{"formula": "Mg2AuAgZn2", "sg": "P-6m2", "xc": "DFT (PBE)", "theoretical density [g cm⁻³]": 7.579, "average distance from each atom to its closest neighbor [Å]": 2.731, "unit cell dimension a [Å]": 4.527, "cell parameter along the c axis [Å]": 5.977, "average nearest-neighbor distance at the 14-coordinate Mg site [Å]": 3.008}
{"formula": "PbHgS2", "sg": "P-4m2", "xc": "DFT (PBE)", "theoretical density [g cm⁻³]": 6.228, "average distance from each atom to its closest neighbor [Å]": 2.679, "unit cell dimension a [Å]": 4.456, "cell parameter along the c axis [Å]": 6.336, "average nearest-neighbor distance at the 4-coordinate Pb site [Å]": 2.859}
{"formula": "KGaSe2", "sg": "I-42d", "case": "+2.4% (001) biaxial strain", "xc": "RPBE", "cell volume per atom [Å³ per atom]": 32.7}
{"formula": "SiSSe", "sg": "P3m1", "case": "[1-100]–[0001] shear strain: +0.75%", "xc": "DFT-LDA", "mean electronic dielectric constant ε∞": 8.989, "isotropically averaged refractive index n(λ → ∞)": 2.998}
{"formula": "Sr3RhCrO6", "sg": "R-3c", "xc": "PBE+U", "cell volume per atom [Å³ per atom]": 13.6}
{"formula": "Co3NiSi8", "sg": "Pm-3m", "case": "pressure: 16 GPa", "xc": "DFT (PBEsol)", "cell volume per atom [Å³ per atom]": 11.8}
{"formula": "C3Si", "sg": "R3m", "xc": "HSE06 hybrid DFT", "calculated VBM–CBM gap [eV]": 2.40}
{"formula": "GeTiO4", "sg": "F-43m", "xc": "MACE-MPA-0 (machine-learned potential)", "cell volume per atom [Å³ per atom]": 23.1}
{"formula": "In2Ga3P2As3", "sg": "Cm", "case": "+1.5% biaxial strain in the (010) plane", "xc": "DFT (PBEsol)", "elastic strain energy [meV/atom]": 4.446, "avg. in-plane stress (+ = tension) [GPa]": 2.060}
{"formula": "PbSiN2", "sg": "P3m1", "case": "+1% biaxial strain in the (0001) plane, other dimensions held", "xc": "r2SCAN+rVV10", "remark": "doubtful", "electron effective mass [mₑ]": 0.60}
{"formula": "Si2GeO6", "sg": "C2", "case": "+2.4% (001) biaxial strain", "xc": "vdW-DF-C09", "hole effective mass (harmonic mean over directions) [mₑ]": 3.064}
{"formula": "ZrHfCN", "sg": "Cm", "xc": "DFT (PBE)", "ΔEf [eV/atom]": -1.42}
{"formula": "zinc-blende tin carbide", "xc": "GW (G0W0 from PBE)", "calculated VBM–CBM gap [eV]": 1.31}
{"formula": "CaHoPd2", "sg": "Fm-3m", "case": "+1.5% biaxial strain in the (001) plane", "xc": "DFT (PBEsol)", "remark": "not the ground state", "cell volume per atom [Å³ per atom]": 21.0}
{"formula": "Co3PtSi4", "sg": "R3", "case": "pressure: 4 GPa", "xc": "GFN1-xTB (tight binding)", "cell volume per atom [Å³ per atom]": 12.3}
{"formula": "HfNbO4", "sg": "P-4m2", "xc": "r2SCAN meta-GGA", "density of states N(E) averaged over approximately EF ± 0.2 eV [states/eV per atom]": 0.647}